Computed values

At the transition-state theory on rev-vdW-DF2//r2SCAN+rVV10 (no better than guessing on published processes) level, the initial uptake of trichloro(cyclopentadienyl)hafnium after the inhibitor bis(dimethylamino)dimethylsilane (100 Pa; a layer with a one-molecule gap in each cell wherever it stays) on bare Ru(0001) vs. a-HfO2 (6.7 OH/nm²) (precursor at 10 Pa) (remark: this method missed its lab check on sticking probabilities; first steps on ideal surfaces, not a film's selectivity; one patch of a glass that a learned potential made; this approach missed its lab check on selectivity; uptake on HfO2 may be too high; uptake on Ru(0001) may be too high) shows a log10 of the Ru(0001)/HfO2 uptake rate ratio at 150 °C of 0.8 and a log10 of the Ru(0001)/HfO2 uptake rate ratio at 250 °C of 1.8.